First-principles data

Within PBE, AgTlB4C4 in P2/m is found to have an average distance from the Tl site to its 2 nearest neighbors of 2.684 Å.

TlAu7O4 in C2/m was studied in PBE, where its average distance from the Tl site to its 2 nearest neighbors equals 2.717 Å.